antiperovskite CdNi₃C by DFT (PBEsol) -> density 9.05 g/cm³, states at Fermi level 0.93 per eV per atom
Ag₁₁Sb (100) surface (space group Cmcm) by RPBE -> adsorption energy of S by RPBE -0.13 eV
SiC (polytype 4H, dopant Al, dopant concentration 10^20.2/cm³, growth temp. 2000 °C, anion share 1) by r2SCAN -> log10 of the holes per cm³ 19.77, acceptor level 0.160 eV, log10 of the compensating charge per cm³ 15.68, supersaturation -0.281 eV
PbRhLi₂ (110) surface (space group F4̄3m) by r2SCAN+rVV10 -> surface energy 1.03 J/m2
Pt₄Gd₃Ba (space group Pmmn) by r2SCAN meta-GGA -> volume 24.5 Å³/atom
trizinc divanadate (Zn₃V₂O₈) (space group R3̄m), ion: Zn, by: vacancy, directions: 3 by r2SCAN (on a learned potential's structures, which DFT didn't relax again where its forces were small, with any size correction from that potential's own relaxations) -> migration barrier for Zn by vacancies in all three directions 0.83 eV
layered perovskite NiRb₂F₄ by r2SCAN meta-GGA -> magnetic moment 0.00 μB/atom
germanium in the (001) face of silicon at +0.2 percent strain with the iodine chemical potential set to Δμ = −0.45 eV by r2SCAN meta-GGA -> surface energy 0.793 J/m², clearing potential -1.12 eV, distance to a phase boundary 0.55 eV, segregation energy -0.0246 eV